First-principles data

Formula	Case	Functional	Result
third transition state in the aqueous oxidation of the Si-Si bond of SiF3-SiH3 (a cluster model of silicon) by HO2⁻	3 further explicit waters, etchant at 1 mol/L, multistep oxidation; at this point: Si-O breaks	B3LYP-D4/C-PCM	Si–Si(leaving group) distance 2.368 Å; magnitude of the imaginary wavenumber 53 1/cm
first transition state in the aqueous oxidation of the Si-Si bond of SiF3-SiF3 (a cluster model of silicon) by HO2⁻	3 further explicit waters, etchant at 1 mol/L, multistep oxidation; at this point: Si-O forms	B3LYP-D4/C-PCM	Si–Si(leaving group) distance 2.312 Å; magnitude of the imaginary wavenumber 49 1/cm; r(Si–O, forming) 3.186 Å; angle between the incoming and leaving groups at the reaction center 175 degrees
first intermediate in the aqueous cleavage of the Si-Si bond of Si(SiH3)2(OH)-SiH3 (a cluster model of silicon) by NH3	3 further explicit waters, etchant at 1 mol/L, associative path; at this point: adduct	B3LYP-D4/C-PCM	Si–Si(leaving group) distance 2.445 Å; internuclear separation R(Si–N) of the new bond 2.238 Å; ∠(new bond, bond to LG) 177 degrees
second transition state in the aqueous cleavage of the Si-Si bond of Si(SiH3)F2-SiH3 (a cluster model of silicon) by HF2⁻	4 further explicit waters, etchant at 1 mol/L, associative path; at this point: Si-F forms and H transfer	B3LYP-D4/C-PCM	Si–Si(leaving group) distance 2.377 Å; magnitude of the imaginary wavenumber 198 1/cm; r(Si–F, forming) 2.295 Å; angle between the incoming and leaving groups at the reaction center 178 degrees
the second transition state in the aqueous oxidation of the Si-Si bond of SiH2(OH)-SiH3 (a cluster model of silicon) by H2O2 with HCl	3 further explicit waters, etchant at 1 mol/L, its parts already together, multistep oxidation; at this point: H transfer	B3LYP-D4/C-PCM	Si–Si(leaving group) distance 2.359 Å; magnitude of the imaginary wavenumber 416 1/cm
third transition state in the aqueous oxidation of the Si-Si bond of SiF3-SiH2SiH3 (a cluster model of silicon) by HO2⁻	3 further explicit waters, etchant at 1 mol/L, multistep oxidation; at this point: Si-O breaks	B3LYP-D4/C-PCM	Si–Si(leaving group) distance 2.380 Å; magnitude of the imaginary wavenumber 42 1/cm